{"compound": "trigonal Mg4Mo2O9", "space_group": "P-3c1", "method": "r2SCAN+rVV10", "elastic shear modulus [GPa]": 81, "Young's modulus E [GPa]": 209}
{"compound": "NiSi64", "space_group": "R-3m", "system": "interstitial C", "method": "r2SCAN", "relaxation volume of one C interstitial [Å³]": 4.8, "change in total magnetic moment of the cell on adding one C atom [μB]": 0.00}
{"compound": "orthorhombic NbV3C2", "space_group": "Imma", "method": "r2SCAN", "ρ_calc [g cm⁻³]": 6.30, "energy above the convex hull of competing phases [meV atom⁻¹]": 101, "atomisation energy per atom [eV atom⁻¹]": 6.42, "total density of states (TDOS) at EF [per eV per atom]": 0.65}
{"compound": "rhombohedral Sc8ZrN6", "space_group": "R-3", "method": "r2SCAN+rVV10", "cell volume per atom [A^3/atom]": 14}
{"compound": "Li6Zn3(BO3)4", "space_group": "P-1", "method": "r2SCAN", "ρ_calc [g cm⁻³]": 3.16, "energy above the convex hull of competing phases [meV atom⁻¹]": -9, "atomisation energy per atom [eV atom⁻¹]": 5.22}
{"compound": "Si4TeS", "space_group": "P21/m", "system": "no spin", "method": "r2SCAN+rVV10", "cell volume per atom [A^3/atom]": 23}
{"compound": "cubic ordered W0.25Mo0.75", "space_group": "Fm-3m", "system": "B at an interstitial site (B_i)", "method": "r2SCAN", "B binding energy (one added atom) [eV]": -1.81, "relaxation volume of one B interstitial [Å³]": 10.0, "change in total magnetic moment of the cell on adding one B atom [μB]": 0.00}
{"compound": "PdPtTe3", "space_group": "R-3m", "system": "(0001) surface", "method": "r2SCAN+rVV10", "work function Φ [eV]": 4.7}
{"compound": "monoclinic Cu2HfSe3", "space_group": "C2/m", "method": "r2SCAN", "elastic shear modulus [GPa]": 26, "Young's modulus E [GPa]": 68}
{"compound": "tetragonal double perovskite Sr2CdWO6", "method": "r2SCAN", "ρ_calc [g cm⁻³]": 6.91, "energy above the convex hull of competing phases [meV atom⁻¹]": 17, "atomisation energy per atom [eV atom⁻¹]": 5.58}
{"compound": "orthorhombic ThTaN3", "space_group": "Pnma", "method": "r2SCAN", "net magnetization [μ_B/atom]": 0.0}
{"compound": "monoclinic CsAsSe2", "space_group": "P2_1/c", "method": "a fit to the RPA's screening (on r2SCAN's bands)", "screening parameter μ [Å⁻¹]": 1.14}
{"compound": "rhombohedral B13AsSe14", "space_group": "R3", "system": "non-spin-polarized", "method": "r2SCAN+D4", "E_f [eV atom⁻¹]": -0.1}
{"compound": "trigonal Ta4Nb2W3", "space_group": "P-3m1", "system": "(11-20) facet", "method": "r2SCAN", "work function Φ [eV]": 4.8}
{"compound": "tetragonal Ta3In", "space_group": "P4/mmm", "method": "r2SCAN", "ρ_calc [g cm⁻³]": 14.58, "energy above the convex hull of competing phases [meV atom⁻¹]": 5, "total density of states (TDOS) at EF [per eV per atom]": 0.49}
{"compound": "monoclinic Rh7Bi4S4", "space_group": "C2/m", "method": "r2SCAN", "cell volume per atom [A^3/atom]": 19}